DFT results

Task: estimate the r2SCAN+rVV10 result for scheelite-type SrMoO4 (001) with a Mo (110) overlayer.
Answer: interfacial spacing d 1.72 Å

Q: What does r2SCAN+rVV10 give for spinel-type MgGa2O4 (001) with a Re (0001) overlayer?
A: The interfacial spacing d is 2.31 Å.